DFT results

* Zr3Os2Hg2(001) slab (space group I4/mmm): the study of adsorption in HSE06 (starting from r2SCAN's structures) adsorption energy of H by HSE06 0.53 eV
* AgAlSiTe4(100) slab (space group I-4), slab: large: the study of adsorption in HSE06 (starting from r2SCAN+rVV10's structures) (remark: at this coverage) adsorption energy of H by HSE06 0.13 eV
* Sc2Hf2N3F2(0001) slab (space group R-3m): the study of adsorption in HSE06 (starting from r2SCAN's structures) adsorption energy of H by HSE06 0.58 eV
* PdHf8C4Br8(0001) slab (space group P3m1): the study of adsorption in HSE06 (starting from r2SCAN's structures) adsorption energy of H by HSE06 0.64 eV